Calculations on the Cu₅Pd₇(100) surface [C2/m] (d_slab = 3.6 Å) with DFT-r2SCAN (remark: doubtful) yield an average DOS within approximately ±0.2 eV of the Fermi level of 1.158 states/eV per atom.
With HSEsol, we obtain for the ZnNi₅Sc₄(110) surface [P4/mmm] (d_slab = 8.8 Å) (remark: doubtful) an average DOS within approximately ±0.2 eV of the Fermi level of 0.393 states/eV per atom.
Calculations on AuMgBa [P4/nmm] with r2SCAN+SOC yield an average DOS within approximately ±0.2 eV of the Fermi level of 0.712 states/eV per atom.
With DFT (LDA), we obtain for the InPu(110) surface [P4/mmm] (d_slab = 13.2 Å) an average DOS within approximately ±0.2 eV of the Fermi level of 2.907 states/eV per atom, a spin polarisation of the electronic states near the Fermi level of 82.29 % and a largest on-site spin moment of 5.062 μ_B.
Calculations on ZnAgPdBa [R3m] with optB86b-vdW yield an average DOS within approximately ±0.2 eV of the Fermi level of 0.401 states/eV per atom and an avg. Fermi velocity vF of 5.672 10⁵ m/s.
Calculations on the PdPt₂LaSi₂(10-10) surface [P-3m1] (d_slab = 10.9 Å) with DFT-HSE06 yield an average DOS within approximately ±0.2 eV of the Fermi level of 0.358 states/eV per atom.
With DFT-r2SCAN, we obtain for the Ga₂PtCa(001) surface [Cmcm] (d_slab = 6.9 Å) an average DOS within approximately ±0.2 eV of the Fermi level of 0.404 states/eV per atom.
Calculations on the BiSn₂Au₃(010) surface [P2₁/m] (d_slab = 8.4 Å) with MS0 yield an average DOS within approximately ±0.2 eV of the Fermi level of 0.423 states/eV per atom.
Calculations on the CuTiHf(110) surface [I4mm] (d_slab = 10.7 Å) with r2SCAN+D3(BJ)+SOC yield an average DOS within approximately ±0.2 eV of the Fermi level of 1.010 states/eV per atom.
With DFT-PBEsol, we obtain for the GaAu₂MgBa(100) surface [I-4m2] (d_slab = 8.9 Å) (remark: doubtful) an average DOS within approximately ±0.2 eV of the Fermi level of 0.493 states/eV per atom.
With rVV10, we obtain for CdSn2S3 [Imm2] an average DOS within approximately ±0.2 eV of the Fermi level of 0.038 states/eV per atom.
With DFT-r2SCAN, we obtain for the Pd₃RuSc₄(110) surface [P4/mmm] (d_slab = 4.5 Å) (remark: doubtful) an average DOS within approximately ±0.2 eV of the Fermi level of 0.701 states/eV per atom.
Calculations on AlNi₂Mo [P4/mmm] with r2SCAN+rVV10 yield an average DOS within approximately ±0.2 eV of the Fermi level of 0.780 states/eV per atom and an avg. Fermi velocity vF of 3.955 10⁵ m/s.
Calculations on Sn3AsTe2 [I4/mmm] with r2SCAN-L (remark: doubtful) yield an average DOS within approximately ±0.2 eV of the Fermi level of 0.425 states/eV per atom.
Calculations on Fe₂EuP₂ [I4/mmm] with PBEsol+U+SOC yield an average DOS within approximately ±0.2 eV of the Fermi level of 0.479 states/eV per atom, a largest on-site spin moment of 6.636 μ_B and a highest atom-resolved orbital moment mL in absolute value of 0.100 μ_B.
With DFT-HSE06, we obtain for the GaPdMg(10-10) surface [P-62m] (d_slab = 21.3 Å) an average DOS within approximately ±0.2 eV of the Fermi level of 0.280 states/eV per atom.